Computed values

Compound & Space group & System & Theory & Remark & Result & experiment \\
\hline
Na2CdZnF6 & Fm-3m & - & PBEsol & - & density 3.869 g/cm³; mean distance to the nearest neighbour 2.205 Å; lattice constant a 8.339 Å; mean distance from the Na site to its 12 nearest neighbours 2.949 Å & - \\
InGa6Sb7 & R3 & - & HSE06 & - & density 5.528 g/cm³; mean distance to the nearest neighbour 2.667 Å; lattice constant a 11.59 Å; lattice constant c 10.73 Å; mean distance from the Sb site to its 4 nearest neighbours 2.684 Å & - \\
Fe3Co3Pt2 & Fmmm & - & PBEsol & - & density 12.66 g/cm³; mean distance to the nearest neighbour 2.571 Å; lattice constant a 7.253 Å; lattice constant b 7.290 Å; lattice constant c 7.290 Å; mean distance from the Pt site to its 12 nearest neighbours 2.573 Å & - \\
NbWTa2Te8 & Pmm2 & - & r²SCAN+rVV10 & - & density 8.474 g/cm³; mean distance to the nearest neighbour 2.764 Å; lattice constant a 3.646 Å; lattice constant b 14.11 Å; lattice constant c 6.322 Å; mean distance from the Ta site to its 8 nearest neighbours 2.964 Å & - \\
CrS2 & Pa-3 & - & rev-vdW-DF2 & - & density 4.188 g/cm³; mean distance to the nearest neighbour 2.355 Å; lattice constant a 5.689 Å; shortest distance from Cr to another atom 2.355 Å & - \\
C10H4F2O2Se & Pnma & - & HSE06+D3 & - & density 2.019 g/cm³; mean distance to the nearest neighbour 1.265 Å; lattice constant a 20.16 Å; lattice constant b 11.44 Å; lattice constant c 3.894 Å; mean distance from the Se site to its 2 nearest neighbours 1.850 Å & - \\
2H-lead diiodide & - & - & r²SCAN+rVV10 & - & density 5.988 g/cm³; mean distance to the nearest neighbour 3.241 Å; lattice constant a 4.569 Å; lattice constant c 7.071 Å; mean distance from the Pb site to its 6 nearest neighbours 3.241 Å & density = 6.16 g/cm³ (specific gravity), a = 4.549 Å (CdI2 type) \\
BeCu2GeS4 & Ama2 & - & HSE06 & - & density 4.012 g/cm³; mean distance to the nearest neighbour 2.178 Å; lattice constant a 7.404 Å; lattice constant b 7.404 Å; lattice constant c 10.18 Å & - \\
Pd8HgGe2 & C2/m & - & r2SCAN & - & density 11.52 g/cm³; mean distance to the nearest neighbour 2.504 Å; lattice constant a 14.47 Å; lattice constant b 3.979 Å; lattice constant c 6.466 Å; β of the conventional cell 112.0 ° & - \\
Ca2AgCuS2F2 & P-4m2 & - & HSE06 & - & density 4.483 g/cm³; mean distance to the nearest neighbour 2.455 Å; lattice constant a 3.874 Å; lattice constant c 8.727 Å; mean distance from the Ca site to its 4 nearest neighbours 2.347 Å & - \\
PdPt3In4 & Im-3m & uniaxial strain ε = -0.75% along [110] & r2SCAN & - & density 13.58 g/cm³; mean distance to the nearest neighbour 2.832 Å; shortest distance from In to its first shell of neighbours 2.832 Å; longest distance from In to its first shell of neighbours 2.844 Å; mean transverse strain 0.304 % & - \\
TiFe4Zn & F-43m & (110)-plane biaxial strain: -0.8% & PBEsol & doubtful & density 7.905 g/cm³; mean distance to the nearest neighbour 2.436 Å; shortest distance from Fe to its first shell of neighbours 2.296 Å; longest distance from Fe to its first shell of neighbours 2.359 Å; strain normal to the (110) plane 0.598 % & - \\
RuPt2PdSi4 & Pm & - & r2SCAN & - & density 10.05 g/cm³; mean distance to the nearest neighbour 2.417 Å; lattice constant a 5.481 Å; lattice constant b 3.500 Å; lattice constant c 6.113 Å; β of the conventional cell 90.55 ° & - \\
In2S2Se & R-3m & - & HSE06+D3 & - & density 5.249 g/cm³; mean distance to the nearest neighbour 2.594 Å; lattice constant a 3.846 Å; lattice constant c 27.62 Å; mean distance from the In site to its 6 nearest neighbours 2.713 Å & - \\
Ni6AlSe2 & I4mm & - & r2SCAN & - & density 7.608 g/cm³; mean distance to the nearest neighbour 2.373 Å; lattice constant a 3.567 Å; lattice constant c 18.43 Å & - \\
ScZr4TiSn4 & P4/m & - & r2SCAN & - & density 6.889 g/cm³; mean distance to the nearest neighbour 2.895 Å; lattice constant a 7.521 Å; lattice constant c 3.974 Å; mean distance from the Sn site to its 9 nearest neighbours 2.962 Å & - \\
Pt4TiSSe9 & P3m1 & - & rVV10 & - & density 7.908 g/cm³; mean distance to the nearest neighbour 2.557 Å; lattice constant a 3.769 Å; lattice constant c 26.81 Å; mean distance from the Pt site to its 6 nearest neighbours 2.558 Å & - \\
FeCo2 & Cmmm & - & PBEsol & not the ground state & density 9.408 g/cm³; mean distance to the nearest neighbour 2.423 Å; lattice constant a 3.470 Å; lattice constant b 10.20 Å; lattice constant c 3.466 Å; mean distance from the Co site to its 12 nearest neighbours 2.436 Å & - \\
Mg5Ag6Al & Immm & - & r2SCAN & - & density 6.249 g/cm³; mean distance to the nearest neighbour 2.792 Å; lattice constant a 4.634 Å; lattice constant b 6.530 Å; lattice constant c 13.97 Å; mean distance from the Al site to its 14 nearest neighbours 3.003 Å & - \\
C10H15N3S8 & P1 & - & HSE06+D3 & - & density 1.542 g/cm³; mean distance to the nearest neighbour 1.244 Å; lattice constant a 6.025 Å; lattice constant b 8.705 Å; lattice constant c 9.562 Å; mean distance from the S site to its first shell of neighbours 1.548 Å & - \\
Y3CoInS7 & P63 & - & PBEsol & - & density 4.590 g/cm³; mean distance to the nearest neighbour 2.465 Å; lattice constant a 9.466 Å; lattice constant c 6.199 Å; mean distance from the In site to its 4 nearest neighbours 2.422 Å & - \\
LiUFe4As4 & Cmmm & - & PBEsol & - & density 8.634 g/cm³; mean distance to the nearest neighbour 2.420 Å; lattice constant a 5.516 Å; lattice constant c 5.495 Å; mean distance from the As site to its 5 nearest neighbours 2.324 Å & - \\
Ta3Ru3Ga2 & R3m & - & r2SCAN & - & density 13.42 g/cm³; mean distance to the nearest neighbour 2.662 Å; lattice constant a 4.416 Å; lattice constant c 21.66 Å; mean distance from the Ta site to its first shell of neighbours 2.793 Å & - \\
Pb4SSe2Te & R3m & R3m order with 10% unlike pairs & HSE06 & - & density 7.969 g/cm³; mean distance to the nearest neighbour 3.083 Å; lattice constant a 4.387 Å; lattice constant c 86.00 Å & - \\
Lu2NiZnO6 & C2/m & - & PBEsol & - & density 9.033 g/cm³; mean distance to the nearest neighbour 1.941 Å; lattice constant a 9.144 Å; lattice constant b 5.194 Å; lattice constant c 5.263 Å; β of the conventional cell 123.0 ° & - \\
CsSnBiBr6 & P312 & - & r2SCAN & - & density 3.915 g/cm³; mean distance to the nearest neighbour 2.979 Å; lattice constant a 7.583 Å; lattice constant c 8.005 Å; mean distance from the Bi site to its 6 nearest neighbours 2.882 Å & - \\
NbNi2Al & P4/mmm & - & r2SCAN & - & density 7.666 g/cm³; mean distance to the nearest neighbour 2.513 Å; lattice constant a 2.783 Å; lattice constant c 6.636 Å; mean distance from the Ni site to its 12 nearest neighbours 2.647 Å & - \\
Ca3Fe2O5F2 & I4/mmm & - & r2SCAN & - & density 3.908 g/cm³; mean distance to the nearest neighbour 2.104 Å; lattice constant a 3.824 Å; lattice constant c 20.34 Å; mean distance from the F site to its 14 nearest neighbours 2.853 Å & - \\
Mn4CoIr3 & I4/mmm & - & PBEsol & - & density 13.69 g/cm³; mean distance to the nearest neighbour 2.550 Å; lattice constant a 4.178 Å; lattice constant c 11.89 Å; mean distance from the Co site to its 8 nearest neighbours 2.539 Å & - \\
CoPt7 & Fm-3m & (001)-plane biaxial strain: +2% & PBEsol & - & density 19.98 g/cm³; mean distance to the nearest neighbour 2.737 Å; shortest distance from Pt to its first shell of neighbours 2.737 Å; longest distance from Pt to its first shell of neighbours 2.797 Å; strain normal to the (001) plane -2.465 % & - \\
In3GaSb4 & I-42m & - & r2SCAN & - & density 5.578 g/cm³; mean distance to the nearest neighbour 2.738 Å; lattice constant a 6.454 Å; lattice constant c 25.76 Å & - \\
CoPd2Ni3GeSi5 & Pmm2 & - & r2SCAN & - & density 7.298 g/cm³; mean distance to the nearest neighbour 2.320 Å; lattice constant a 3.175 Å; lattice constant b 3.248 Å; lattice constant c 14.58 Å; mean distance from the Pd site to its 12 nearest neighbours 2.713 Å & - \\